Computed values

PBEsol gives NaCaAt3 (space group P63/mmc) (pressurized to 1 GPa) a lowest ω_opt(Γ) (< 0 if imaginary) of -73.42 cm⁻¹, a mean high-frequency relative permittivity of 4.536 and an orientationally averaged refractive index in the long-wavelength limit of 2.130.